Calculated properties

At the HSE level, a Si dangling bond (backed by three O) near the interface of nitrided SiO2 on Si0.75Ge0.25(110) strained to Si (6.1 Å from interface 1 on the amorphous SiO$_2$ side) (remark: one site in one model; this method missed its lab check) shows a +1/0 trap level above the Si$_{0.75}$Ge$_{0.25}$ valence band edge of 0.09 eV.
According to HSE, a Si vacancy near the interface of HfO2/SiO2 on Si0.75Ge0.25(001) strained to Si (1.7 Å into the Si0.75Ge0.25 from interface 1, the upper (001) face of Si0.75Ge0.25 against SiO2, at a site bonded to 1 Ge + 3 Si) (remark: one site in one model; a nearby site is lower; a lower state of another sort isn't counted; includes a wider rearrangement of the stack; not converged with the cell's size; an unsure charge correction; this method missed its lab check) has a 0/-4 trap level above the Si$_{0.75}$Ge$_{0.25}$ valence band edge of 0.09 eV, a trap level (0/-4) below E$_C$ of Si$_{0.75}$Ge$_{0.25}$ of 0.82 eV, a trap energy E$_T$ − E$_V$ for the 0/-4 transition, with respect to the a-SiO$_2$ valence band of 4.31 eV, an E$_C$ − E$_t$ (0/-4, a-SiO$_2$) of 3.16 eV, a trap energy E$_T$ − E$_V$ for the 0/-4 transition, with respect to the a-HfO$_2$ valence band of 3.55 eV and an E$_C$ − E$_t$ (0/-4, a-HfO$_2$) of 2.00 eV.
According to r²SCAN, the H interstitial at the interface of coherently strained Si$_{0.75}$Ge$_{0.25}$ on Si(001) (interface 1, 4.1 Å deep in Si, 2 bonded Si neighbours when charged +1, 1 when charged -1) (remark: one site in one model; its depth differs with its charge; the same calculation in HSE06 missed its lab check) has a +1/-1 trap level above the Si$_{0.75}$Ge$_{0.25}$ valence band edge of 0.31 eV.